First-principles data

ωB97X-D3(BJ) predicts that the gas-phase oxidative addition IrCl3 + SiH2Cl2 → Ir(SiH2Cl)Cl4 (remark: a species has a lower, rearranged form; an atom bridges the metal and another atom in the product) has a Hirshfeld charge at the Ir center of the product of 0.28 e.

ωB97X-D3(BJ) predicts that the vapor-phase oxidative addition (OA) step IrCl3 + Si2H6 → Ir(SiH3)2Cl3 (remark: a species has a lower, rearranged form) has a Hirshfeld charge at the Ir center of the product of 0.18 e.

ωB97X-D3(BJ) gives the gas-phase oxidative addition Ir(EtCp)(CO) + SiH4 → IrH(EtCp)(SiH3)(CO) a Hirshfeld charge at the Ir center of the product of 0.05 e.